Calculated properties

* initially clean Cu(111) surface with O at a coverage of 9.1 × 10¹⁴ cm⁻², recoil ejection of O from the surface, PKA: outermost O with 3 O–Cu bonds to the surface, direction: outward normal, cell: 0.66 nm², temperature: 0 K: r2SCAN molecular dynamics (remark: this method missed its lab check on differences between elements' cohesive energies) threshold recoil energy 6.74 eV, Eth(recoil)/E_removal(frozen atoms) 1.06
* antipolar Pbca phase of Hf0.25Zr0.75O2 with 3.12% Si substitution on the cation sublattice, fully relaxed Zr24Hf7SiO64 supercell, one special quasi-random structure: GGA-PBEsol (remark: not checked against measurements) total energy relative to the ferroelectric orthorhombic phase (Pca21) 1.3 meV per formula unit
* tantalum heminitride in P-3m1, no. 164, suspended (01-11)-oriented film, 1.17 nm in thickness,, 15 atomic planes, Ta termination top and bottom, bulk-truncated d12(Ta–N) = 0.18 Å, 300 K, I ∥ [11-2-3]: RPBE on rescaled r2SCAN geometries (remark: not checked against measurements) Sharvin conductance per width GSh/W at a Fermi-level offset of -0.2 eV 6.91 G₀/nm, Sharvin conductance per width GSh/W at a Fermi-level offset of -0.1 eV 7.11 G₀/nm, Sharvin conductance per width GSh/W at a Fermi-level offset of +0.1 eV 9.87 G₀/nm, Sharvin conductance per width GSh/W at a Fermi-level offset of +0.2 eV 10.5 G₀/nm
* InGaZnO4 in P2/m, interstitial F next to interstitial F, with its cations ordered, net spin 1 μB at charge -1 and 0 μB at charge -2, in a metastable form at charge -2: HSE (remark: one charge is never the lowest (negative U)) mass-weighted lattice relaxation ΔQ between the -1 and -2 charge states 2.88 amu^½ Å, maximum atomic displacement between charge states -1 and -2 0.20 Å
* amorphous In-Ga-Zn oxide (In:Ga:Zn = 2:1:3), O atom (of a hydroxyl; neighbours Zn at 1.93 Å (which has 5 O), In at 2.10 Å (6 O); H at 0.973 Å; 0.97 Å from the defect) at interstitial H (charge +1; as a hydroxyl; nearest metals Zn at 2.6 Å, Ga at 2.8 Å, In at 2.8 Å, In at 2.8 Å and Ga at 2.9 Å): r²SCAN (remark: not checked against measurements; a learned potential made the glass; includes a lasting rearrangement of the glass; without the cell's charged background, about 0.2 eV higher per unit of positive charge; with the core hole its sign may differ) initial-state O 1s binding energy relative to the average for oxygen in the defect-free film -0.22 eV, O 1s binding energy shift in the initial-state approximation, relative to the same atom without the defect -0.13 eV
* interstitial H in non-crystalline In-Si oxide of metal ratio In:Si = 5:1, number of atoms: 155, sample index: 4: HISS (remark: a learned potential made the glass; not checked against measurements) Ec − E(+1/-1) between the ground-state sites of the two charge states (q = -1: hydride only) -0.65 eV, CTL (+1/-1) depth from the CBM, most stable site at each charge -0.35 eV
* uncovered (111) face of iridium, band of the Ir-F stretch of F bonded to Ir (one mode per cell) at the reacting site after the step MoF6 → MoF5* + F*, slab model with a cell area of 1.0 nm²: rev-vdW-DF2 (remark: not checked against measurements; the product may have lower forms) IR intensity per cell with the field normal to the surface 7.4 km/mol
* hydroxylated α-cristobalite SiO2(101) (single silanols, 4.9 OH/nm²), Ru atom (in CHO2Ru; bonded to 2 O, and to 2 O of the surface) of the adsorbed product of the step O-Ru(C5H5)* + HCOOH → O-Ru(O2CH)* + CpH (earlier: RuCp2 binds at O-H and loses Cp as CpH), surface coverage 0.61 nm⁻²: r2SCAN ΔSCF on r2SCAN+rVV10 geometries (remark: its lab check passed, but had no case like this; its calibration, in a metal, may not carry over; the product may have lower forms; about the mean of a spin-split line; less sure for a transition metal in a compound) Ru 3d5/2 binding energy (referenced to the vacuum level of the adsorbate-free surface, calibrated to one measured line) 287.73 eV